{"formula": "CFTSe (Cu2FeSnSe4)", "sg": "I-42m", "xc": "r²SCAN", "incompressibility [GPa]": 64}
{"formula": "NiSnP", "sg": "P2_1/c", "xc": "r²SCAN", "incompressibility [GPa]": 114}
{"formula": "cadmium metatantalate (CdTa2O6)", "sg": "Pbcn", "xc": "r2SCAN+rVV10", "incompressibility [GPa]": 155}
{"formula": "GaAl2Sb3", "sg": "Cc", "xc": "r2SCAN+rVV10", "incompressibility [GPa]": 57}
{"formula": "LaSnO", "sg": "P4/nmm", "xc": "GGA-PBEsol", "incompressibility [GPa]": 68}
{"formula": "NaCaMgFeSi4O12", "sg": "C2", "xc": "r2SCAN+U", "incompressibility [GPa]": 118}
{"formula": "low clinoenstatite magnesium metasilicate", "xc": "r²SCAN", "incompressibility [GPa]": 116, "measured": "bulk modulus 111 GPa (clinoenstatite P21/c)"}
{"formula": "cesium hexachlorotitanate (Cs2TiCl6)", "sg": "Fm-3m", "xc": "r2SCAN+rVV10", "incompressibility [GPa]": 16}
{"formula": "Al2Te2Se", "sg": "Imm2", "xc": "r2SCAN+rVV10", "incompressibility [GPa]": 30}
{"formula": "SrCu2O4", "sg": "I4_1/a", "xc": "r2SCAN+rVV10", "incompressibility [GPa]": 128}
{"formula": "Nb7Fe6 mu phase", "xc": "r2SCAN+rVV10", "incompressibility [GPa]": 184}
{"formula": "BaRuTeO6", "sg": "P312", "xc": "r²SCAN", "incompressibility [GPa]": 98}
{"formula": "Li4MnNbW2O12", "sg": "P1", "xc": "r²SCAN", "incompressibility [GPa]": 122}
{"formula": "CaPtGe", "sg": "Pnma", "xc": "r²SCAN", "incompressibility [GPa]": 100}
{"formula": "Li3MgPd2", "sg": "Pmm2", "xc": "r2SCAN+rVV10", "incompressibility [GPa]": 57}
{"formula": "GdNi12B6", "sg": "R-3m", "xc": "r²SCAN", "incompressibility [GPa]": 213}
{"formula": "Pt3Bi4Te2", "sg": "P21", "xc": "GGA-PBEsol", "incompressibility [GPa]": 99}
{"formula": "Rb2CO3", "sg": "P21/c", "xc": "r²SCAN", "incompressibility [GPa]": 23}
{"formula": "La4Pb3", "sg": "I-43d", "xc": "r²SCAN", "incompressibility [GPa]": 47}
{"formula": "HgCd2Te2S", "sg": "Cmc2_1", "xc": "r2SCAN+rVV10", "incompressibility [GPa]": 48}
{"formula": "Ag2Ga2TeSe3", "sg": "C2", "xc": "r²SCAN", "incompressibility [GPa]": 54}
{"formula": "TaCu3", "sg": "P4/mmm", "xc": "r²SCAN", "incompressibility [GPa]": 179}
{"formula": "Gd8Nb7O28(PO4)", "sg": "C2", "xc": "r²SCAN", "incompressibility [GPa]": 143}
{"formula": "BiInO2", "sg": "P6_3/mmc", "xc": "r2SCAN+rVV10", "incompressibility [GPa]": 130}